formula  space group  case  functional  remark  net spin magnetisation per cell [μB]  maximum local spin moment [μB]
MnPt3O8  -  neutral Pt vacancy in a sheet, 36-atom cell  PBEsol  not the ground state  7  2.578
Ge$_{6}$SSe$_{4}$Te  P3m1  neutral Se antisite on the Ge site ($\mathrm{Se_{Ge}}$) (site 6 of 6), supercell size: 48 atoms  LDA  doubtful  0.184  0.124
HMnNiO$_{3}$  Cmc2$_{1}$  substitutional Au on the Mn site ($\mathrm{Au_{Mn}}$), 1 in every 4 substituted  r2SCAN+rVV10  -  4  3.370
MgB$_{2}$S$_{4}$  I4/m  neutral missing Mg atom ($\mathrm{v_{Mg}}$), supercell size: 56 atoms  r2SCAN  doubtful: the moment doesn't fit the electron count, so bands are partly filled on this k-mesh  0.500  0.055
CrRbC$_{2}$O$_{6}$  R-3  neutral C interstitial ($\mathrm{C_{i}}$), supercell size: 40 atoms  LDA  -  12  3.001
cubic TiSrO$_{3}$  Pm-3m  substitutional Y on the Ti site ($\mathrm{Y_{Ti}}$), 1 in every 8 substituted  MS0  doubtful  0.017  0.001
stannite-type SnZnCu$_{2}$Se$_{4}$  -  substitutional vanadium on the Cu site, 1 in every 8 substituted  PBEsol  doubtful: the moment doesn't fit the electron count, so bands are partly filled on this k-mesh  2.432  1.950
BaZrO3  I4/mcm  Na substituting for Zr, 1 in 8  PBEsol  -  2.986  0.325
VY$_{2}$O$_{5}$  C2/c  substitutional Nb on the vanadium site ($\mathrm{Nb_{V}}$), 1 in every 4 substituted  mTASK  -  4  1.926
HfAl$_{6}$SrO$_{12}$  C2  neutral missing Al atom ($\mathrm{v_{Al}}$) (site 4 of 4), supercell size: 40 atoms  r2SCAN  -  3  0.455
ilmenite-type NbLiO$_{3}$  -  substitutional Co on the Li site ($\mathrm{Co_{Li}}$), 12.5% Co doping  optB86b-vdW  -  2.001  1.966
fergusonite LuNbO4  C2/c  Br substituting for O (4-fold site), 1 in 16  r2SCAN+D3(BJ)-ATM  -  1  0.445
HfCl$_{2}$Br$_{2}$  P2/c  substitutional Te on the Br site ($\mathrm{Te_{Br}}$), 1 in every 12 substituted  PBEsol  -  1  0.865
theta-Al2O3  C2/m  Pb substituting for Al (4-fold site), 1 in 16  PBEsol  doubtful: the cell isn't fully relaxed  0.999  0.177
Y$_{3}$Mg$_{8}$Ca  P3m1  substitutional Ti on the Y site ($\mathrm{Ti_{Y}}$) (next to 3 Ca, 12 Mg and 1 Y), 1 in every 9 substituted  r2SCAN  doubtful  1.809  2.156
V$_{2}$ZrCaO$_{8}$  I-4m2  substitutional Ti on the vanadium site ($\mathrm{Ti_{V}}$) (site 1 of 2), 1 in every 6 substituted  r2SCAN  -  1  0.132